Simulation summary

[LAK ΔSCF on r2SCAN geometries] a-InGaZnO (In:Ga:Zn = 1:1:2), metal atom (of those within 4 Å) whose 1s level changes most at an O vacancy (charge +2) (remark: not checked against measurements; a learned potential made the glass; some sites include a lasting rearrangement of the glass): scatter (1σ) of the core-level Zn 2p binding-energy shift (over 22 sites where that is Zn) = 0.27 eV